rev-vdW-DF2 predicts that an Ag monomer on bare ZrN(100) (remark: the same calculation in r2SCAN+rVV10 missed its lab check on metal adatoms; the program warned about an electronic state) has an adsorption energy from the free atom (negative if bound) of -1.971 eV.
CCSD(T)//ωB97X-D3(BJ) gives the gas-phase ion-pair formation e⁻ + WO(NMe2) → WO⁻ + NMe2⁺ (rearranged) + e⁻ (remark: not checked against measurements) a thermochemical threshold energy at 0 K of 8.25 eV.
DD-RSH-CAM predicts that interstitial Ru (Ru$_{i}$) in galena (lead sulfide) (remark: a lower state may be missing; a further charge may be stable; this method missed its lab check) has a lowest stable charge of 0.00 e.
r2SCAN+rVV10 gives one adsorbed Mg atom on an Au(100) substrate (remark: this method missed its lab check on metal adatoms) an adsorption energy from the free atom (negative if bound) of -2.766 eV.
transition-state theory on rev-vdW-DF2//r2SCAN+rVV10 predicts that the etch step (*N)SiF3 + HF(g) + H2O(g) → *NH + H2O(g) + SiF4(g) (HF breaking the last Si-N back bond, with H2O as the proton's relay; once the site has reacted with 2 HF; the site also has a dative bond to *NH2) on β-Si$_3$N$_4$(10$\bar{1}$0) (NH$_2$: 4.5 nm⁻², NH: 4.5 nm⁻²) (1.32 nm² cell) (remark: r2SCAN+rVV10 missed its lab check on barriers) has a log10 of the rate constant of crossing the barrier in s⁻¹ (from the adsorbed state, 25 °C) of -4.4, a log10 of the rate constant of crossing the barrier in s⁻¹ (from the adsorbed state, 250 °C) of 2.8 and a log10 of the rate constant of crossing the barrier in s⁻¹ (from the adsorbed state, 600 °C) of 6.5.
transition-state theory on HSE06-D3(BJ)//r2SCAN+rVV10 predicts that the etch step (*Ge)GeH3 + H2O(g) → *GeH + GeH3(OH)(g) (H2O breaking the last Ge-Ge back bond) on Ge(111) with a monolayer of H (one on each outermost Ge atom) (1.25 nm² cell) (remark: r2SCAN+rVV10 missed its lab check on barriers) has a log10 of the rate of crossing the barrier in s⁻¹ (from the gas at 1 Torr, per free site, 25 °C) of -24.9, a log10 of the rate of crossing the barrier in s⁻¹ (from the gas at 1 Torr, per free site, 250 °C) of -13.5 and a log10 of the rate of crossing the barrier in s⁻¹ (from the gas at 1 Torr, per free site, 600 °C) of -7.4.
r2SCAN-D4//ωB97X-D3(BJ) gives the gas-phase ion-pair formation e⁻ + SbMe2(NHtBu) → SbMe(NHtBu)⁺ + CH3⁻ + e⁻ (remark: not checked against measurements) a thermochemical threshold energy at 0 K of 8.67 eV.
r2SCAN on HSE06 geometries predicts that the N-Ag pair (N$_{O}$–Ag$_{Zn}$) in zinc oxide (charge 0, spin 1, about C1 symmetry, nucleus: O with 3 Zn at 1.94 to 1.95 Å and 1 Ag at 2.23 Å, 3.46 Å from the atom with the most spin) (remark: the ground state is unsure) has a quadrupole coupling eQVzz/h of ¹⁷O of 0.85 MHz and a net spin on the atom (in its Voronoi cell) of 0.076 electrons.
r2SCAN ΔSCF gives an O atom (bonded to 2 Al at 1.72 to 1.74 Å and 1 La at 2.36 Å; bonded to the added La; 2.8 Å into the amorphous Al2O3 from the electrode's outer plane) at La on Ta's site (0.8 Å outside the electrode's outer plane) in a stack of amorphous Al$_2$O$_3$ layer between (001)-oriented TaN electrodes with an additional 4.8 oxygen atoms per square nanometre (remark: atoms' shifts narrowly missed their lab check; one small model of the interface; the stack has a lower, rebuilt form; includes a wider rearrangement of the stack; atoms move off their sites; the oxide's binding energies are probably too high) a core-level O 1s binding energy (from the Fermi level, calibrated to one measured line) of 531.30 eV.
HSE06 on r2SCAN+rVV10 geometries gives scandium-doped HfO$_2$, monoclinic P21/c polymorph, 12.5% cation-site substitution, 3.12% of O sites vacant as compensation (clamped to the polar phase's (001) plane at 0% biaxial strain, in its own lowest orientation, one quasi-random Hf28Sc4O62 cell) (remark: not checked against measurements) a calculated band gap (counting any defect levels) of 5.16 eV.
r2SCAN+rVV10//rev-vdW-DF2 gives AlI$_3$* → AlI$_2$* + I* on Cl-precovered, Al-terminated Al$_3$Ta(110) (8.6 Cl/nm²) (1.4 nm² cell) (remark: the same calculation in rev-vdW-DF2 missed its lab check on clean surfaces' barriers; the surface itself rearranges; the layer rearranges into a lower form than its reference; the layer has a lower arrangement that the search missed; counts from the reactant's rearranged layer; may include a further rebuilding of the surface) an activation barrier from the adsorbed reactant of 1.41 eV.
PBEsol on r2SCAN geometries gives vacancy-mediated migration of Fe in tungsten [#223] (on W's site, paired with a vacancy of W) (remark: the same calculation in r2SCAN missed its lab check on differences between solutes) an activation energy of diffusion with equilibrium vacancies of 6.56 eV and an activation energy of diffusion at a fixed vacancy concentration of 2.80 eV.
r2SCAN+rVV10 predicts that the reaction La-O + NH3 → La-NH2 + H-O of one molecule with one La-O bond in a-La$_2$Hf$_2$O$_7$ (at one 2.57 Å bond picked as typical, with the attacked La bonded to 6 O, and the leaving O to 4 La at angles of 97°, 98° and 146° to the bond, at the transition state) (remark: a learned potential made the glass; other bonds change too; the attacked bond doesn't fully break; a higher saddle may lie on the way) has a Bader charge of the attacked La of 2.13 e, a Bader charge of the leaving O of -1.28 e, a Bader charge of the molecule's N of -1.39 e and a Bader charge of the transferred H of 0.52 e.
RPBE//r2SCAN+rVV10 gives the reaction Cl* → Cl(g) (desorption of a radical) at a surface In atom at the trench's edge on otherwise adsorbate-free β2(2×4) InAs(001) (a neighbouring As bears nothing, 2.96 nm² cell) (remark: not checked against measurements) a desorption energy of 2.35 eV.
DD-PBE0 on r2SCAN geometries gives an extra Ca atom in amorphous La2Si2O7 (charge +2, mean over cells) (remark: not checked against measurements; a learned potential made the glass) a barrier to migrate 10 Å from its lowest site of 2.19 eV.
r2SCAN with semicore states predicts that an O atom (bonded to 1 In and 2 Ga at 1.85 to 2.06 Å) in a-InGaO (In:Ga = 1:2) (defect-free, quenched sample 3) (remark: such values missed their lab check; a learned potential made the glass) has a quadrupole coupling C_Q of ¹⁷O of 5.29 MHz.
harmonic transition-state theory on RPBE//rev-vdW-DF2 gives splitting of MoO(OH)I$_2$* into co-products MoOI$_2$* and OH* on the (111) face of molybdenum (remark: a bond is so stretched that an adsorbate may be little more than its pieces) a log10 of the backward rate constant in s⁻¹ (300 °C, per site at unit coverages) of 11.9.
r2SCAN + Kubo-Greenwood on PBEsol geometries gives yttrium atoms randomly occupying silicon lattice sites in yttrium monosilicide [#63] (6.2 per 100 lattice sites, or 12% of the Si sites, atoms at rest, averaged over directions) a residual resistivity of 184 μΩ cm and a residual resistivity per defect concentration of 29 μΩ cm per % of sites.
r2SCAN + transition-state theory gives interstitial H in amorphous InGaZnO4 of low density (5.53 g/cm³) (mean over sites) (remark: a learned potential made the glass; not checked against measurements; in r2SCAN it would probably ionise first at some sites) a log10 of the lowest-barrier hop's rate per second (charge -1, H moves among the metals, at 100 °C) of 2.0, a log10 of the lowest-barrier hop's rate per second (charge -1, H moves among the metals, at 250 °C) of 5.1 and a log10 of the lowest-barrier hop's rate per second (charge -1, H moves among the metals, at 400 °C) of 6.9.
rev-vdW-DF2 predicts that the reaction Co(tmeda)(C2H5)Cl* → Co(tmeda)(C2H4)Cl* + H* on Co(0001) (tmeda: tetramethylethylenediamine) (remark: this method puts whole depositions too far uphill; a bond is so stretched that an adsorbate may be little more than its pieces) has a reaction energy (each species adsorbed separately) of -0.62 eV.
PBEsol predicts that the band of the C-O stretch of O bonded to C and Hf (mixed with the Hf-O stretch of O bonded to C and Hf; one mode per cell) at the reacting site after the step O-HfCl3* + tBuOH → O-HfCl2(OtBu)* + HCl (earlier: HfCl4 binds at O-H and loses Cl as HCl) on OH-terminated α-cristobalite SiO$_2$(101) with 4.9 single Si-OH groups per nm² (1.6 nm² cell) (remark: not checked against measurements; the product may have lower forms) has an infrared intensity (per cell, field normal to the surface) of 84 km/mol.
TASK on r2SCAN geometries predicts that In2O3 (Ia-3) with Br on 2.08% of the O sites (9.5×10²⁰ cm⁻³) (periodic array of neutral dopants, at the undoped r2SCAN lattice, no spin-orbit coupling) (remark: not checked against measurements) has a dopant scattering potential for electrons (rms matrix element times cell volume, between states 0.62 Å⁻¹ apart and 1.21 eV from the band edge) of 29 eV Å³.
PBEsol gives Sn-alloyed BaZrO$_3$ perovskite with 4 Sn on the Zr sublattice per 8 formula units (one quasi-random cell, stress-free) (remark: not checked against measurements) an energy relative to 0.5 perovskite BaZrO3 + 0.5 perovskite BaSnO3 of -78.5 meV per formula unit.
RPBE//r2SCAN+rVV10 predicts that the reaction O-H* + SiMe(OMe)3 → O-SiMe(OMe)2* + MeOH (first ligand exchange) on hydroxylated α-Al2O3(0001), with 15.3 bridging OH per nm² (1.37 nm² cell) (remark: r2SCAN+rVV10 missed its lab check on barriers; the saddle may be that of another motion) has an activation barrier (largest rise from a minimum to a saddle) of 1.59 eV, a transition-state energy (relative to the separated reactants) of 1.74 eV, a reverse barrier (largest rise from a minimum to a saddle) of 1.27 eV and an overall barrier (largest rise from any state to a later one, desorption included) of 1.74 eV.